Relaxed structures from a DFT study of these cases:
- the reaction La(OiPr)2* + Cl* + iPrOH(g) → La(OiPr)3* + HCl(g) at a top La atom (originally bonded to 8 Cl) on LaCl3(10-10)
- the reaction La(OiPr)3* → La vacancy + La(OiPr)3(g) at a top La atom (originally bonded to 8 Cl) on LaCl3(10-10)
- the reaction La* + 3 Cl* → La vacancy + LaCl3(g) at a top La atom (originally bonded to 8 Cl) on LaCl3(10-10)
- the reaction La* + 3 Cl* + 3 iPrOH(g) → La vacancy + La(OiPr)3(g) + 3 HCl(g) at a top La atom (originally bonded to 8 Cl) on LaCl3(10-10)
- the etch reaction LaCl3(s) + 3 iPrOH(g) → La(OiPr)3(g) + 3 HCl(g) of bulk LaCl3 (P63/m)
- a top La atom (originally bonded to 8 Cl) carrying 2 OiPr (the surface has 2 Cl fewer) on LaCl3(10-10)
- a top La atom (originally bonded to 8 Cl) carrying 3 OiPr (the surface has 3 Cl fewer) on LaCl3(10-10)

They can include metastable forms and reference structures, such as a clean host or a free molecule. Learned potentials proposed many of the starting structures, and made any amorphous part.

A slab (C9Cl69H21La24O3), relaxed in r2SCAN+rVV10 with the first 24 atoms held:
126
Lattice="14.9225 0 0 7.4612 13.1115 0 0 0 32.5" pbc="T T F"
Cl 4.605 1.092 6.001
Cl 12.065 1.092 6
Cl 4.604 5.463 6
Cl 12.065 5.463 6
Cl 12.065 9.834 6
Cl 19.526 9.833 6.001
Cl 1.692 1.092 7.381
Cl 9.152 1.092 7.381
Cl 9.153 5.463 7.381
Cl 16.614 5.463 7.381
Cl 9.153 9.833 7.381
Cl 16.614 9.833 7.381
La 3.735 3.277 7.649
La 11.196 3.277 7.649
La 11.196 7.648 7.649
La 18.657 7.647 7.649
La 11.196 12.018 7.649
La 18.657 12.018 7.649
Cl 6.613 3.278 7.957
Cl 14.074 3.277 7.956
Cl 6.613 7.648 7.957
Cl 14.074 7.648 7.956
Cl 14.074 12.018 7.957
Cl 21.535 12.018 7.956
Cl 4.496 1.09 9.484
Cl 11.958 1.096 9.484
Cl 4.496 5.46 9.484
Cl 11.96 5.467 9.487
Cl 11.962 9.83 9.484
Cl 19.419 9.832 9.485
La 7.425 1.091 9.755
La 14.889 1.083 9.784
La 7.428 5.464 9.76
La 14.893 5.465 9.766
La 7.426 9.843 9.787
La 14.891 9.83 9.766
Cl 1.935 3.27 9.978
Cl 9.395 3.276 9.962
Cl 9.394 7.657 9.976
Cl 16.862 7.651 9.963
Cl 9.396 12.016 9.975
Cl 16.857 12.019 9.966
Cl 6.283 3.273 11.373
Cl 13.755 3.286 11.38
Cl 6.285 7.64 11.379
Cl 13.769 7.651 11.394
Cl 13.747 12.012 11.377
Cl 21.184 12.025 11.401
Cl 8.624 1.094 12.441
Cl 1.138 1.046 12.502
Cl 8.649 5.447 12.451
Cl 16.137 5.488 12.46
Cl 16.112 9.838 12.462
Cl 8.585 9.868 12.505
Cl 5.538 5.442 13.849
Cl 5.532 1.069 13.877
Cl 12.986 1.139 13.901
Cl 13.028 5.471 13.876
Cl 13.012 9.84 13.89
Cl 20.422 9.81 13.86
La 15.012 3.297 14.036
La 7.505 3.265 14.058
La 7.517 7.625 14.054
La 15.001 7.664 14.105
La 14.978 12.021 14.052
La 7.311 12.015 14.217
Cl 17.928 12.091 14.24
Cl 10.446 3.227 14.296
Cl 2.99 3.263 14.359
Cl 10.426 7.629 14.359
Cl 17.903 7.707 14.403
Cl 10.365 12 14.416
Cl 0.85 1.092 15.917
Cl 8.338 1.086 15.893
Cl 8.339 5.391 15.884
Cl 15.825 5.494 15.894
Cl 8.282 9.809 15.914
Cl 15.842 9.917 15.904
La 3.728 1.081 16.18
La 11.235 1.065 16.239
La 11.211 5.293 16.177
La 3.761 5.52 16.168
La 11.183 9.793 16.167
La 18.762 10.131 16.212
O 20.536 11.992 16.204
Cl 13.399 3.312 16.419
Cl 5.846 7.59 16.414
Cl 5.786 3.257 16.462
Cl 13.246 7.653 16.481
Cl 13.228 12.017 16.482
O 10.648 3.254 17.337
H 7.386 11.995 17.286
O 17.994 12.117 17.37
C 21.227 12.001 17.475
H 13.689 1.053 17.71
H 15.959 12.023 17.717
Cl 2.88 3.274 17.841
Cl 10.285 7.624 17.812
H 6.21 9.835 17.76
Cl 17.931 7.69 17.855
Cl 10.31 11.993 17.884
C 13.463 0.146 18.28
C 20.916 10.76 18.303
C 16.89 12.08 18.294
H 9.312 1.124 18.485
H 12.427 0.139 18.64
H 16.945 9.926 18.639
H 19.882 10.769 18.674
H 8.466 3.116 18.785
C 10.612 3.417 18.76
H 12.646 4.202 18.906
H 8.962 4.805 18.85
H 11.376 5.469 18.94
C 9.401 0.239 19.119
H 14.101 0.192 19.165
H 10.886 2.459 19.227
C 9.207 3.799 19.202
C 11.637 4.445 19.242
H 6.629 10.731 19.19
C 16.975 10.864 19.196
H 10.299 0.318 19.739
H 8.533 0.251 19.781
H 17.885 10.889 19.802
H 16.121 10.843 19.877
H 9.123 3.791 20.291
H 11.647 4.479 20.333

A slab (C9Cl69H21La24O3), relaxed in r2SCAN+rVV10 with the first 24 atoms held:
126
Lattice="14.9225 0 0 7.4612 13.1115 0 0 0 32.5" pbc="T T F"
Cl 4.605 1.092 6.001
Cl 12.065 1.092 6
Cl 4.604 5.463 6
Cl 12.065 5.463 6
Cl 12.065 9.834 6
Cl 19.526 9.833 6.001
Cl 1.692 1.092 7.381
Cl 9.152 1.092 7.381
Cl 9.153 5.463 7.381
Cl 16.614 5.463 7.381
Cl 9.153 9.833 7.381
Cl 16.614 9.833 7.381
La 3.735 3.277 7.649
La 11.196 3.277 7.649
La 11.196 7.648 7.649
La 18.657 7.647 7.649
La 11.196 12.018 7.649
La 18.657 12.018 7.649
Cl 6.613 3.278 7.957
Cl 14.074 3.277 7.956
Cl 6.613 7.648 7.957
Cl 14.074 7.648 7.956
Cl 14.074 12.018 7.957
Cl 21.535 12.018 7.956
Cl 4.502 1.093 9.484
Cl 11.954 1.096 9.48
Cl 4.499 5.452 9.483
Cl 11.956 5.47 9.484
Cl 11.958 9.836 9.486
Cl 19.416 9.828 9.488
La 7.435 1.097 9.767
La 14.882 1.086 9.795
La 7.435 5.454 9.763
La 14.889 5.457 9.76
La 7.42 9.846 9.785
La 14.891 9.836 9.752
Cl 1.931 3.267 9.978
Cl 9.405 3.278 9.966
Cl 16.859 7.641 9.962
Cl 9.391 7.65 9.982
Cl 9.39 12.025 9.983
Cl 16.862 12.024 9.967
Cl 6.309 3.267 11.39
Cl 13.725 3.287 11.378
Cl 6.276 7.612 11.366
Cl 13.758 7.66 11.366
Cl 13.762 12.033 11.372
Cl 21.162 12.031 11.405
Cl 16.114 9.832 12.425
Cl 1.081 1.087 12.523
Cl 8.666 1.108 12.479
Cl 8.663 5.419 12.488
Cl 16.092 5.453 12.461
Cl 8.558 9.868 12.484
Cl 12.969 5.508 13.79
Cl 20.416 9.761 13.842
Cl 12.985 9.869 13.839
Cl 5.513 1.087 13.882
Cl 12.932 1.164 13.941
Cl 5.538 5.407 13.876
La 7.474 7.618 14.026
La 15.003 7.678 14.041
La 7.515 3.24 14.115
La 14.896 3.3 14.088
La 14.984 12.015 14.052
La 7.243 12.024 14.228
Cl 10.434 7.702 14.275
Cl 17.915 11.954 14.295
Cl 2.931 3.286 14.371
Cl 17.89 7.643 14.372
Cl 10.301 12.062 14.395
Cl 10.37 3.237 14.633
Cl 8.307 9.766 15.846
Cl 15.796 9.85 15.843
Cl 8.29 0.973 15.922
Cl 0.78 1.171 15.938
Cl 8.345 5.483 15.931
Cl 15.747 5.498 15.891
La 11.233 5.598 16.046
La 11.174 9.892 16.123
La 3.685 1.118 16.166
La 3.701 5.497 16.177
O 20.596 11.911 16.19
La 18.75 9.972 16.257
La 11.24 0.778 16.405
Cl 5.791 7.557 16.427
Cl 13.239 7.708 16.415
Cl 13.159 12.019 16.448
Cl 5.769 3.267 16.488
Cl 13.131 3.464 16.529
H 7.494 11.989 17.189
C 21.346 11.926 17.431
H 6.479 9.761 17.642
O 18.078 11.724 17.59
H 13.701 0.971 17.742
Cl 10.342 7.708 17.808
Cl 2.848 3.29 17.859
Cl 17.827 7.685 17.878
Cl 10.252 12.035 17.859
H 15.463 12.127 17.945
O 10.645 1.961 18.062
H 9.801 4.541 18.08
C 6.222 10.645 18.225
C 13.555 0.031 18.285
H 8.124 2.809 18.459
H 15.789 10.513 18.593
H 20.125 10.571 18.611
H 11.51 4.354 18.688
H 20.004 13.091 18.7
C 15.935 11.582 18.76
C 10.447 4.203 18.903
C 17.409 11.919 18.858
H 14.237 0.08 19.136
C 10.167 2.721 19.141
H 6.877 10.635 19.098
H 17.505 12.984 19.102
C 8.676 2.489 19.346
H 8.467 1.432 19.511
H 18.068 10.048 19.732
H 15.43 11.854 19.69
H 10.185 4.819 19.765
H 10.71 2.415 20.049
C 18.069 11.116 19.969
H 8.309 3.054 20.206
H 19.092 11.438 20.163
H 17.503 11.246 20.894

A slab (C9Cl69H21La24O3), relaxed in r2SCAN+rVV10 with the first 24 atoms held:
126
Lattice="14.9225 0 0 7.4612 13.1115 0 0 0 32.5" pbc="T T F"
Cl 4.605 1.092 6.001
Cl 12.065 1.092 6
Cl 4.604 5.463 6
Cl 12.065 5.463 6
Cl 12.065 9.834 6
Cl 19.526 9.833 6.001
Cl 1.692 1.092 7.381
Cl 9.152 1.092 7.381
Cl 9.153 5.463 7.381
Cl 16.614 5.463 7.381
Cl 9.153 9.833 7.381
Cl 16.614 9.833 7.381
La 3.735 3.277 7.649
La 11.196 3.277 7.649
La 11.196 7.648 7.649
La 18.657 7.647 7.649
La 11.196 12.018 7.649
La 18.657 12.018 7.649
Cl 6.613 3.278 7.957
Cl 14.074 3.277 7.956
Cl 6.613 7.648 7.957
Cl 14.074 7.648 7.956
Cl 14.074 12.018 7.957
Cl 21.535 12.018 7.956
Cl 4.496 1.09 9.485
Cl 11.958 1.096 9.486
Cl 4.495 5.458 9.482
Cl 11.96 5.468 9.489
Cl 11.962 9.829 9.485
Cl 19.419 9.834 9.486
La 7.422 1.089 9.752
La 14.889 1.085 9.791
La 7.427 5.465 9.754
La 14.893 5.464 9.77
La 7.425 9.844 9.786
La 14.894 9.829 9.766
Cl 1.935 3.272 9.979
Cl 9.394 3.276 9.962
Cl 16.864 7.65 9.966
Cl 9.393 7.655 9.973
Cl 9.396 12.017 9.979
Cl 16.857 12.018 9.964
Cl 6.282 3.271 11.37
Cl 13.755 3.287 11.389
Cl 6.278 7.636 11.37
Cl 13.778 7.653 11.398
Cl 13.745 12.009 11.373
Cl 21.188 12.028 11.411
Cl 8.626 1.084 12.438
Cl 8.641 5.448 12.441
Cl 1.138 1.063 12.506
Cl 16.135 5.487 12.47
Cl 8.59 9.849 12.496
Cl 16.126 9.847 12.465
Cl 5.523 1.073 13.868
Cl 13.002 1.148 13.945
Cl 5.528 5.441 13.857
Cl 13.038 5.472 13.885
Cl 13.012 9.833 13.88
Cl 20.421 9.791 13.858
La 7.506 3.264 14.046
La 7.506 7.612 14.04
La 14.977 12.018 14.044
La 15.005 3.303 14.057
La 15.015 7.674 14.112
Cl 10.445 3.239 14.241
La 7.325 11.996 14.223
Cl 17.941 12.105 14.29
Cl 2.988 3.293 14.375
Cl 10.436 7.6 14.355
Cl 17.904 7.707 14.42
Cl 10.356 11.99 14.419
Cl 0.87 1.122 15.905
Cl 8.325 1.076 15.885
Cl 8.326 5.388 15.878
Cl 15.821 5.507 15.922
Cl 8.324 9.746 15.894
Cl 15.857 9.942 15.91
La 3.728 1.09 16.17
La 11.189 5.295 16.152
La 3.752 5.544 16.193
La 11.194 9.771 16.165
La 18.802 10.152 16.245
O 20.656 11.91 16.168
La 11.209 1.094 16.255
Cl 5.846 7.583 16.425
Cl 13.189 12.011 16.44
Cl 5.782 3.261 16.454
Cl 13.362 3.344 16.489
Cl 13.26 7.666 16.469
O 10.525 3.196 17.222
H 7.518 11.958 17.228
C 21.36 11.956 17.428
O 18.141 12.156 17.477
H 13.812 1.005 17.6
H 6.414 9.799 17.734
H 15.477 11.935 17.747
Cl 10.345 7.527 17.841
Cl 2.891 3.288 17.854
Cl 17.932 7.801 17.881
Cl 10.308 11.975 17.876
C 13.598 0.12 18.202
H 8.185 2.614 18.32
C 6.16 10.716 18.269
H 12.568 0.126 18.57
C 10.302 2.96 18.602
H 17.398 10.595 18.61
H 20.044 10.675 18.62
C 17.433 11.706 18.641
C 16 12.201 18.658
H 8.517 0.178 18.766
H 10.531 1.885 18.815
H 8.601 4.253 18.821
C 8.845 3.197 18.962
H 14.247 0.195 19.078
H 12.288 3.624 19.186
H 6.773 10.722 19.172
H 11.017 4.865 19.315
C 11.245 3.8 19.453
H 15.461 11.765 19.501
C 18.124 12.101 19.943
H 10.675 0.078 20.047
H 8.653 2.934 20.004
H 19.147 11.739 20.021
H 11.117 3.587 20.515
H 17.562 11.696 20.785

A slab (C9Cl69H21La24O3), relaxed in r2SCAN+rVV10 with the first 24 atoms held:
126
Lattice="14.9225 0 0 7.4612 13.1115 0 0 0 32.5" pbc="T T F"
Cl 4.605 1.092 6.001
Cl 12.065 1.092 6
Cl 4.604 5.463 6
Cl 12.065 5.463 6
Cl 12.065 9.834 6
Cl 19.526 9.833 6.001
Cl 1.692 1.092 7.381
Cl 9.152 1.092 7.381
Cl 9.153 5.463 7.381
Cl 16.614 5.463 7.381
Cl 9.153 9.833 7.381
Cl 16.614 9.833 7.381
La 3.735 3.277 7.649
La 11.196 3.277 7.649
La 11.196 7.648 7.649
La 18.657 7.647 7.649
La 11.196 12.018 7.649
La 18.657 12.018 7.649
Cl 6.613 3.278 7.957
Cl 14.074 3.277 7.956
Cl 6.613 7.648 7.957
Cl 14.074 7.648 7.956
Cl 14.074 12.018 7.957
Cl 21.535 12.018 7.956
Cl 4.497 1.089 9.484
Cl 11.958 1.096 9.485
Cl 4.495 5.459 9.483
Cl 11.961 5.468 9.488
Cl 11.962 9.829 9.483
Cl 19.419 9.834 9.483
La 7.424 1.087 9.752
La 14.888 1.082 9.788
La 7.427 5.468 9.755
La 14.894 5.466 9.767
La 7.424 9.845 9.789
La 14.893 9.83 9.766
Cl 1.934 3.27 9.977
Cl 9.393 3.277 9.962
Cl 9.392 7.658 9.974
Cl 16.864 7.651 9.964
Cl 9.396 12.015 9.977
Cl 16.858 12.016 9.962
Cl 6.282 3.271 11.368
Cl 13.754 3.286 11.384
Cl 6.279 7.644 11.375
Cl 13.778 7.656 11.398
Cl 13.747 12.006 11.376
Cl 21.184 12.023 11.411
Cl 8.631 1.078 12.433
Cl 8.643 5.459 12.441
Cl 1.135 1.049 12.503
Cl 16.141 5.49 12.461
Cl 16.123 9.848 12.469
Cl 8.584 9.856 12.508
Cl 5.534 5.449 13.846
Cl 5.527 1.063 13.863
Cl 12.994 1.14 13.928
Cl 13.036 5.478 13.869
Cl 13.013 9.836 13.893
Cl 20.415 9.799 13.88
La 7.508 3.266 14.034
La 15.012 3.301 14.039
La 7.505 7.623 14.054
La 15.017 7.671 14.111
La 14.977 12.018 14.056
Cl 10.451 3.246 14.24
La 7.317 11.997 14.233
Cl 17.939 12.083 14.305
Cl 2.994 3.269 14.351
Cl 10.432 7.617 14.36
Cl 17.903 7.716 14.419
Cl 10.363 11.984 14.425
Cl 0.868 1.119 15.901
Cl 8.331 1.101 15.85
Cl 8.331 5.39 15.874
Cl 15.825 5.487 15.893
Cl 8.312 9.765 15.921
Cl 15.846 9.935 15.925
La 11.2 5.301 16.144
La 3.734 1.081 16.169
La 11.217 1.097 16.236
La 3.759 5.515 16.169
La 11.195 9.775 16.176
O 20.625 11.929 16.187
La 18.782 10.137 16.274
Cl 5.788 3.254 16.444
Cl 5.839 7.597 16.433
Cl 13.374 3.347 16.45
Cl 13.26 7.653 16.473
Cl 13.219 12.016 16.472
O 10.572 3.204 17.242
H 7.49 12.009 17.239
C 21.334 12.002 17.443
O 18.078 12.151 17.456
H 13.749 1.057 17.599
Cl 2.891 3.266 17.842
Cl 10.34 7.536 17.84
H 6.313 9.847 17.793
Cl 17.906 7.659 17.855
Cl 10.313 11.979 17.883
C 13.559 0.17 18.206
H 15.452 12.334 18.221
C 21.059 10.788 18.321
H 8.233 2.901 18.396
H 12.532 0.157 18.59
H 8.796 0.754 18.553
C 10.376 3.089 18.646
H 16.617 10.143 18.626
H 20.045 10.822 18.735
H 8.78 4.518 18.833
C 17.52 12.103 18.78
H 10.551 2.028 18.94
C 16.187 12.824 18.862
C 8.945 3.452 19.01
H 14.215 0.264 19.074
H 12.411 3.678 19.145
H 11.222 5.005 19.196
H 6.812 10.779 19.178
H 18.271 10.096 19.271
C 17.34 10.67 19.253
C 11.386 3.94 19.407
H 18.233 12.6 19.463
H 15.818 12.807 19.89
H 8.743 3.244 20.063
H 16.956 10.655 20.274
H 11.262 3.822 20.486

A molecule (C9H21LaO3), relaxed in r2SCAN+rVV10:
34
C9H21LaO3
La -0.616 -1.168 -1.36
O 0.863 -2.022 -0.053
C 1.753 -2.295 0.996
C 1.616 -3.749 1.428
C 1.497 -1.344 2.158
H 2.782 -2.136 0.636
H 0.605 -3.93 1.801
H 1.796 -4.415 0.582
H 2.326 -3.996 2.22
H 0.482 -1.489 2.536
H 2.2 -1.515 2.976
H 1.596 -0.308 1.828
O -2.246 -0.399 -0.19
C -3.054 0.325 0.699
C -2.769 1.815 0.569
C -2.832 -0.163 2.124
H -4.109 0.15 0.432
H -2.919 2.142 -0.461
H -1.73 2.019 0.843
H -3.42 2.404 1.219
H -1.792 0.008 2.415
H -3.035 -1.233 2.195
H -3.48 0.361 2.83
O 0.251 0.426 -2.513
C 0.91 1.598 -2.914
C 0.562 2.741 -1.971
C 2.413 1.359 -2.973
H 0.561 1.865 -3.925
H 0.916 2.509 -0.962
H 1.024 3.678 -2.291
H -0.519 2.882 -1.928
H 2.641 0.539 -3.655
H 2.945 2.251 -3.312
H 2.782 1.091 -1.98
